| formula | space group | theory | remark | heat of formation [eV atom⁻¹] |
|---|---|---|---|---|
| Cu7Au2 | P-31m | LDA | - | 0.0 |
| cubic Cs2NaRuC6N6 | Fm-3m, #225 | SevenNet-0 (machine-learned potential) | - | -0.3 |
| tetragonal SrHg2Ga2 | P4/nmm, #129 | BEEF-vdW | doubtful: it includes the strain energy of another functional's geometry | -0.2 |
| tetragonal ScRuSn5 | P4/mmm, #123 | PBEsol | - | -0.2 |
| Bi4Te2S | R-3m | HSE06+D3(BJ) | - | -0.2 |
| Co2Sn3 | P63/mmc | SCAN | doubtful: it includes the strain energy of another functional's geometry | 0.1 |
| tetragonal YGaPbSi | P4/mmm, #123 | r²SCAN+SOC | - | -0.4 |
| hexagonal WCu5 | P-62m, #189 | r2SCAN | - | 0.3 |
| cubic Pd6BBi2 | Fm-3m, #225 | HSE06 | - | -0.4 |
| Cd2As2O7 | P-1 | PBEsol | - | -1.3 |
| hexagonal NbRe3S2Se6 | P-6m2, #187 | rev-vdW-DF2 | - | -0.4 |
| tetragonal AgZn2GaO4 | I-42m, #121 | HSE06 | - | -1.4 |
| orthorhombic ZrNiSi3 | Cmmm, #65 | MACE-MPA-0 (machine-learned potential) | - | -0.6 |
| COS | R3m | LDA | - | -0.5 |
| tetragonal Ba2MnSO6 | P4/mmm, #123 | r²SCAN+rVV10 | not the ground state | -2.1 |
| MgGe2I6 | C2/m | rev-vdW-DF2 | - | -0.9 |
| orthorhombic OsB2 | Pmmn, #59 | PBEsol | - | -0.2 |
| rhombohedral Sn2Pb9Si5 | R3m, #160 | PET-OMat-S (machine-learned potential) | - | 0.3 |
| Cu2ZnSiS2Se2 | P1 | PET-OMat-S (machine-learned potential) | - | -0.5 |
| cubic NaBaHgBi | F-43m, #216 | MACE-MPA-0 (machine-learned potential) | - | -0.6 |
| orthorhombic ordered PbS0.5Te0.5 | Cmmm, #65 | r²SCAN+rVV10 | doubtful: it includes the strain energy of another functional's geometry | -0.6 |
| orthorhombic RbKNb2O6 | Amm2, #38 | PBEsol | - | -2.6 |
| Y3Zn2In3 | P-62m | optPBE-vdW | doubtful: it includes the strain energy of another functional's geometry | -0.4 |
| monoclinic BaPb2Ag3O6 | C2/m, #12 | LDA | - | -1.2 |